We ran DFT (LDA) on a H_i[0] center in cubic NTi3Zn2 [P4132] (simulation box of 24 atoms) and found that its density of states within about 0.4 eV of the Fermi level is 0.854 states/eV per atom.
When the (0 1 0) face of monoclinic AuClTe2 [Cm] (6.0-Å-thick slab) is calculated with DFT-r2SCAN, the surface energy is 0.39 J/m2.
We ran optB88-vdW on orthorhombic Co5Cr2Mo [Cmmm] (remark: doubtful: it includes the strain energy of another functional's geometry) and found that its formation energy is 0.06 eV/atom.
We ran DFT-HSE06 on Sn substituting for Mg in post-perovskite MgGeO3 [Cmcm] (1 in 6) (remark: doubtful: it includes the strain energy of another functional's geometry) and found that its substitution energy is 5.86 eV.
When a Na_Ca center in orthorhombic AuCaIn2 [Cmcm] (1/8 substitution) is calculated with r²SCAN+SOC, the density of states within about 0.4 eV of the Fermi level is 0.317 states/eV per atom.
When the (1 0 0) face of tetragonal RuSn2 [I4/mcm] (15.9-Å-thick slab) is calculated with DFT-HSE06, the density of states within about 0.2 eV of the Fermi level is 0.519 states/eV per atom.
When the (1 0 1) face of tetragonal Ir2NiSc3 [P4/mmm] (6.0-Å-thick slab) is calculated with DFT-PBEsol, the density of states within about 0.2 eV of the Fermi level is 0.591 states/eV per atom.
We ran AM05 on a Sb_Sn center in tetragonal Mg2SiSnSr [I4mm] (1/5 substitution) (remark: doubtful: it includes the strain energy of another functional's geometry) and found that its substitution energy is -0.26 eV.
When tetragonal MgP4Si2Zn [I-4] is calculated with DFT-PBEsol, the theoretical widest gap near the Fermi level is 1.188 eV and the theoretical gap between filled and empty levels is 1.188 eV.
We ran DFT-r2SCAN on a neutral Pt vacancy in BaMg2PtSi [I4mm] (25-atom cell, from the pure elements) and found that its formation energy is 2.37 eV.
We ran DFT-PBEsol on the (1 0 0) face of monoclinic chromium diarsenide [C2/m] (3.8-Å-thick slab) and found that its theoretical band gap is 0.00 eV.
We ran r²SCAN+D4 on the (11-20) face of rhombohedral AsGa3InP3 [R3m] (5.9-Å-thick slab) and found that its ionization energy is 5.48 eV.